We ran r2SCAN+rVV10 on a surface Mo atom (bonded to H and 10 Mo, and to Si of the adsorbate; level with the adsorbate-free surface's top heavy atom; one of 2 alike) beside the adsorbed product of the step SiH3(NiPr2) → SiH3* + NiPr2* on clean Mo(110) surface (adsorbed at a surface density of 0.89 × 10¹⁴ per cm²) (remark: the product may have lower forms) and found that its Mo–H bond length is 1.84 Å, its length of the shortest molybdenum–molybdenum bond is 2.70 Å, its longest Mo-Mo bond distance is 3.17 Å and its Mo–Si bond length to the adsorbate is 2.51 Å.